Crystal  System  Theory  Remark  Result
H$_{3}$PO$_{4}$-driven scission of the Ge–O bond of Ge(GeH$_{3}$)(OH)$_{2}$–OGeH$_{3}$, a cluster model of native germanium oxide, in aqueous solution  3 further explicit waters, etchant at 1 mol/L, associative path  ωB97M-V/SMD//B3LYP-D4  this method missed its lab check  activation free energy at 25 °C (largest rise from the reactants or any earlier minimum) 47.7 kJ mol⁻¹; decadic logarithm of the Eyring–Polanyi rate per bond in s⁻¹ at 25 °C with etchant at 1 mol dm⁻³ 4.4; decimal logarithm of the second-order Eyring rate coefficient per bond in dm³ mol⁻¹ s⁻¹ at 25 °C and infinite dilution 4.4
reaction of Si(OH)$_{3}$-F with aqueous H$_{3}$O⁺ that breaks the Si-F bond by acid hydrolysis  1 further explicit water, etchant at 1 mol/L, associative path  PBE0-D3(BJ)/SMD//B3LYP-D4  this method missed its lab check; with so few waters the barrier may be far off  activation free energy at 25 °C (largest rise from the reactants or any earlier minimum) 115.3 kJ mol⁻¹; decadic logarithm of the Eyring–Polanyi rate per bond in s⁻¹ at 25 °C with etchant at 1 mol dm⁻³ -7.4
the aqueous oxidation of the Si-H bond of SiH2(GeH3)-H (a cluster model of SiGe) by H2O2 with NH3  3 further explicit waters, etchant at 1 mol/L, its parts already together, multistep oxidation  ωB97M-V/SMD//B3LYP-D4  this method missed its lab check  activation free energy at 25 °C (largest rise from the reactants or any earlier minimum) 113.5 kJ mol⁻¹; common logarithm of the transition-state theory (TST) rate per bond per second with 1 molar pre-associated etchant at 25 °C -7.1
aqueous TaO(OH)$_{2}$-OTaO(OH)$_{2}$ + OH⁻ reaction (Ta–O cleavage, Ta$_{2}$O$_{5}$ cluster model)  no further explicit waters, etchant at 1 mol/L, hydrolysis  r²SCAN-D4/SMD//B3LYP-D4  this method missed its lab check; rough, as its top isn't a saddle; the metal has fewer neighbors than in many solids, so may react far more easily than its film; the metal may hold too few waters; with so few waters the barrier may be far off; ωB97M-V's barriers on metals are below measured ones; forms with a further bridge, which can be much lower, were left out  activation free energy at 25 °C (largest rise from the reactants or any earlier minimum) 60.9 kJ mol⁻¹; decadic logarithm of the Eyring–Polanyi rate per bond in s⁻¹ at 25 °C with etchant at 1 mol dm⁻³ 2.1
aqueous Ge(SiH$_{3}$)$_{3}$-SiH$_{3}$ + NH$_{2}$O⁻ reaction (Ge–Si cleavage, SiGe cluster model)  3 further explicit waters, etchant at 1 mol/L, direct path with no adduct  LC-ωPBE-D3(BJ)/SMD//B3LYP-D4  this method missed its lab check; rough, as its top isn't a saddle; ωB97M-V's barriers for Ge and SiGe are far above those from measured etch rates  activation free energy at 25 °C (largest rise from the reactants or any earlier minimum) 161.4 kJ mol⁻¹; decadic logarithm of the Eyring–Polanyi rate per bond in s⁻¹ at 25 °C with etchant at 1 mol dm⁻³ -15.5
the aqueous oxidation of the Ge-Si bond of GeH(SiH3)(OH)-SiH3 (a cluster model of SiGe) by H2O2 with NH3  3 further explicit waters, etchant at 1 mol/L, its parts already together, multistep oxidation  LC-ωPBE-D3(BJ)/SMD//B3LYP-D4  this method missed its lab check; ωB97M-V's barriers for Ge and SiGe are far above those from measured etch rates  activation free energy at 25 °C (largest rise from the reactants or any earlier minimum) 97.6 kJ mol⁻¹; common logarithm of the transition-state theory (TST) rate per bond per second with 1 molar pre-associated etchant at 25 °C -4.3
aqueous cleavage of the Si-O bond of SiH-O at a corner of the cage Si4O6, whose other corners bear H (a cluster model of hydrogen silsesquioxane) by F⁻  3 further explicit waters, etchant at 1 mol/L, associative path  ωB97M-V/SMD//B3LYP-D4  this method missed its lab check; rough, as its top isn't a saddle  activation free energy at 25 °C (largest rise from the reactants or any earlier minimum) 38.7 kJ mol⁻¹; decadic logarithm of the Eyring–Polanyi rate per bond in s⁻¹ at 25 °C with etchant at 1 mol dm⁻³ 6.0; decimal logarithm of the second-order Eyring rate coefficient per bond in dm³ mol⁻¹ s⁻¹ at 25 °C and infinite dilution 6.0
NH$_{4}$⁺-assisted Ge–Si cleavage by aqueous HF$_{2}$⁻ in the GeH$_{2}$(OH)-SiH$_{3}$ model of SiGe  3 further explicit waters, etchant at 1 mol/L, its parts already together, direct path with no adduct  LC-ωPBE-D3(BJ)/SMD//B3LYP-D4  this method missed its lab check; ωB97M-V's barriers for Ge and SiGe are far above those from measured etch rates  activation free energy at 25 °C (largest rise from the reactants or any earlier minimum) 162.8 kJ mol⁻¹; common logarithm of the transition-state theory (TST) rate per bond per second with 1 molar pre-associated etchant at 25 °C -15.7
Ta–O bond-breaking step in the wet etching of Ta$_{2}$O$_{5}$ (modeled by the TaO(OH)$_{2}$-OTaO(OH)$_{2}$ cluster) by CH3COOH(aq)  3 further explicit waters, etchant at 1 mol/L, an alternative to the lowest path found, a path on which the metal first binds the new group  PBE0-D3(BJ)/SMD//B3LYP-D4  this method missed its lab check; the metal has fewer neighbors than in many solids, so may react far more easily than its film; the metal may hold too few waters; ωB97M-V's barriers on metals are below measured ones; forms with a further bridge, which can be much lower, were left out  activation free energy at 25 °C (largest rise from the reactants or any earlier minimum) 47.7 kJ mol⁻¹
aqueous-phase attack of the H$_{2}$PO$_{4}$⁻ ion that cleaves the Si–N bond of Si(NH$_{2}$)F$_{2}$-NHSiH$_{3}$ (a cluster representing silicon nitride)  3 further explicit waters, etchant at 1 mol/L, associative path  ωB97M-V/C-PCM//B3LYP-D4  this method missed its lab check; probably overstates the barrier, as another protonated group would leave first; ωB97M-V's Si-N barriers are far below those from measured etch rates  activation free energy at 25 °C (largest rise from the reactants or any earlier minimum) 42.9 kJ mol⁻¹; decadic logarithm of the Eyring–Polanyi rate per bond in s⁻¹ at 25 °C with etchant at 1 mol dm⁻³ 5.3
the aqueous cleavage of the Si-N bond of Si(OSiH3)(NH2)2-NHSiH3 (a cluster model of silicon oxynitride) by F⁻ with NH4⁺  3 further explicit waters, etchant at 1 mol/L, its parts already together, associative path  r²SCAN-D4/SMD//B3LYP-D4  this method missed its lab check; probably overstates the barrier, as another protonated group would leave first; ωB97M-V's Si-N barriers are far below those from measured etch rates  activation free energy at 25 °C (largest rise from the reactants or any earlier minimum, on or off the pathway) 47.6 kJ mol⁻¹; common logarithm of the transition-state theory (TST) rate per bond per second with 1 molar pre-associated etchant at 25 °C 4.5
NH$_{4}$⁺-assisted Zr–O cleavage by aqueous HF$_{2}$⁻ in the Zr(OH)$_{3}$-OZr(OH)$_{3}$ model of ZrO$_{2}$  3 further explicit waters, etchant at 1 mol/L, its parts already together, a path on which the metal first binds the new group  ωB97M-V/C-PCM//B3LYP-D4  this method missed its lab check; the metal has fewer neighbors than in many solids, so may react far more easily than its film; the metal may hold too few waters; ωB97M-V's barriers on metals are below measured ones; forms with a further bridge, which can be much lower, were left out  activation free energy at 25 °C (largest rise from the reactants or any earlier minimum) 63.1 kJ mol⁻¹; common logarithm of the transition-state theory (TST) rate per bond per second with 1 molar pre-associated etchant at 25 °C 1.7
cleavage of the Si-N bond in Si(NH$_{2}$)(OH)$_{2}$-NH$_{2}$ (Si3N4 cluster model) by aqueous HF in the presence of HCl  3 further explicit waters, etchant at 1 mol/L, its parts already together, a second alternative to the lowest path found, associative path  DLPNO-CCSD(T)/CBS//B3LYP-D4 plus ωB97M-V/SMD solvation  this method missed its lab check; ωB97M-V's Si-N barriers are far below those from measured etch rates  activation free energy at 25 °C (largest rise from the reactants or any earlier minimum) 51.7 kJ mol⁻¹
nucleophilic cleavage by F⁻ of the Si–N bond in the Si(NH$_{2}$)$_{3}$-NH$_{2}$ cluster model of Si3N4 in aqueous media  4 further explicit waters, etchant at 1 mol/L, associative path  r²SCAN-D4/SMD//B3LYP-D4  this method missed its lab check; ωB97M-V's Si-N barriers are far below those from measured etch rates  activation free energy at 25 °C (largest rise from the reactants or any earlier minimum) 47.1 kJ mol⁻¹; decadic logarithm of the Eyring–Polanyi rate per bond in s⁻¹ at 25 °C with etchant at 1 mol dm⁻³ 4.5
neutral In–O bond hydrolysis in InCl$_{2}$(H$_{2}$O)–OIn(OH)$_{2}$(H$_{2}$O) (In$_{2}$O$_{3}$ cluster model) in water  3 further explicit waters, in pure water, hydrolysis  ωB97M-V/C-PCM//B3LYP-D4  this method missed its lab check; the metal has fewer neighbors than in many solids, so may react far more easily than its film; the metal may hold too few waters; ωB97M-V's barriers on metals are below measured ones; forms with a further bridge, which can be much lower, were left out  activation free energy at 25 °C (largest rise from the reactants or any earlier minimum) 36.8 kJ mol⁻¹; log10 of the Eyring rate constant per bond (s⁻¹) in pure water at 25 °C 6.3
wet chemical oxidation of the Si-Si bond of SiH(SiH$_{3}$)(OH)-SiH$_{3}$ (Si cluster model) with aqueous H$_{2}$SO$_{5}$  3 further explicit waters, etchant at 1 mol/L, its parts already together, multistep oxidation  ωB97M-V/C-PCM//B3LYP-D4  this method missed its lab check; probably too high, as this functional overestimates saddles with a long O-O bond  activation free energy at 25 °C (largest rise from the reactants or any earlier minimum) 100.5 kJ mol⁻¹; common logarithm of the transition-state theory (TST) rate per bond per second with 1 molar pre-associated etchant at 25 °C -4.8
aqueous cleavage of the Si-C bond of SiF3-CH2SiH3 (a cluster model of SiC or SiCO) by water (helped by ethylenediamine)  3 further explicit waters, etchant at 1 mol/L, an alternative to the lowest path found, associative path  r²SCAN-D4/SMD//B3LYP-D4  this method missed its lab check  activation free energy at 25 °C (largest rise from the reactants or any earlier minimum) 124.0 kJ mol⁻¹
aqueous-phase attack of the HF$_{2}$⁻ ion that cleaves the Si–N bond of Si(OH)$_{3}$-NHSiH$_{3}$ (a cluster representing silicon nitride)  6 further explicit waters, etchant at 1 mol/L, associative path  LC-ωPBE-D3(BJ)/SMD//B3LYP-D4  this method missed its lab check; ωB97M-V's Si-N barriers are far below those from measured etch rates  activation free energy at 25 °C (largest rise from the reactants or any earlier minimum) 54.7 kJ mol⁻¹; decadic logarithm of the Eyring–Polanyi rate per bond in s⁻¹ at 25 °C with etchant at 1 mol dm⁻³ 3.2
the aqueous cleavage of the Si-Si bond of SiH(SiH3)F-SiH3 (a cluster model of silicon) by acid hydrolysis with H3O⁺  3 further explicit waters, etchant at 1 mol/L, an alternative to the lowest path found, direct path with no adduct  r²SCAN-D4/SMD//B3LYP-D4  this method missed its lab check; probably too high, as the hydronium must stay beside the bond  activation free energy at 25 °C (largest rise from the reactants or any earlier minimum) 154.6 kJ mol⁻¹
aqueous oxidation of the Si-Si bond of SiH2-SiH2 in the ring SiH2(SiH2)4 (a cluster model of amorphous silicon) by peracetic acid  3 further explicit waters, etchant at 1 mol/L, an alternative to the lowest path found, one-step oxidation  ωB97M-V/C-PCM//B3LYP-D4  this method missed its lab check  activation free energy at 25 °C (largest rise from the reactants or any earlier minimum) 124.6 kJ mol⁻¹
F⁻-induced Si–O bond scission in the SiO$_{2}$ model cluster Si(OSiH$_{3}$)F$_{2}$-OSiH$_{3}$ in water  no further explicit waters, etchant at 1 mol/L, associative path  LC-ωPBE-D3(BJ)/SMD//B3LYP-D4  this method missed its lab check; rough, as its top isn't a saddle; with so few waters the barrier may be far off  activation free energy at 25 °C (largest rise from the reactants or any earlier minimum) 124.0 kJ mol⁻¹; decadic logarithm of the Eyring–Polanyi rate per bond in s⁻¹ at 25 °C with etchant at 1 mol dm⁻³ -8.9
neutral Si–Ge bond hydrolysis in SiH$_{2}$(GeH$_{3}$)–GeH$_{3}$ (SiGe cluster model) in water  4 further explicit waters, in pure water, direct path with no adduct  r²SCAN-D4/SMD//B3LYP-D4  this method missed its lab check; ωB97M-V's barriers for Ge and SiGe are far above those from measured etch rates  activation free energy at 25 °C (largest rise from the reactants or any earlier minimum) 115.8 kJ mol⁻¹; log10 of the Eyring rate constant per bond (s⁻¹) in pure water at 25 °C -7.5
the aqueous cleavage of the Si-O bond of Si(OSiH3)2(OH)-OH (a cluster model of SiO2) by H2PO4⁻  3 further explicit waters, etchant at 1 mol/L, associative path  PBE0-D3(BJ)/SMD//B3LYP-D4  this method missed its lab check  activation free energy at 25 °C (largest rise from the reactants or any earlier minimum) 46.1 kJ mol⁻¹; decadic logarithm of the Eyring–Polanyi rate per bond in s⁻¹ at 25 °C with etchant at 1 mol dm⁻³ 4.7
aqueous cleavage of the Si-H bond of SiH2(NH2)-H (a cluster model of hydrogen-rich nitride or polysilazane) by HF  3 further explicit waters, etchant at 1 mol/L, associative path  PBE0-D3(BJ)/SMD//B3LYP-D4  this method missed its lab check; probably overstates the barrier, as another protonated group would leave first  activation free energy at 25 °C (largest rise from the reactants or any earlier minimum) 91.9 kJ mol⁻¹; decadic logarithm of the Eyring–Polanyi rate per bond in s⁻¹ at 25 °C with etchant at 1 mol dm⁻³ -3.3